DFT results

Compound	Symmetry	Method	Result
NiNb2Si2	Immm, #71	SevenNet-0 (machine-learned potential)	G_H 61.39 GPa; Young's modulus (Voigt–Reuss–Hill average) 166.7 GPa; polycrystalline Poisson's ratio ν (Hill average) 0.358; longitudinal wave velocity of the polycrystalline aggregate 6.340 km s⁻¹; transverse wave speed c_T in a polycrystalline solid 2.983 km s⁻¹; elastic-constant Debye temperature T_D 410.1 K
BeCdZnS3	Cm	DFT-HSE06	calculated energy band gap 3.16 eV